CrNbS4 (Cmmm) (-0.75% biaxial strain in the (001) plane) was studied in PBEsol, where its longest distance from Cr to its first shell of neighbours equals 2.332 Å and its strain normal to the (001) plane equals 0.643 %.
Cr1 Mo1 O6 (Amm2, no. 38) (+1.2% biaxial strain in the (001) plane) was studied in PBEsol, where its longest distance from Cr to its first shell of neighbours equals 1.777 Å and its strain normal to the (001) plane equals -1.412 %.